We ran r2SCAN+rVV10 on the reaction HfCl4 → HfCl3* + Cl* on bare CoSi2(111), ending in a Si-Co-Si trilayer (1.10 nm² cell) (remark: an unconfirmed saddle) and found that its partial charge of the reacting Si atom at the transition state from Bader analysis is 0.87 e, its partial charge of the reacting Hf atom at the transition state from Bader analysis is 2.24 e and its partial charge of the reacting Cl atom at the transition state from Bader analysis is -0.73 e.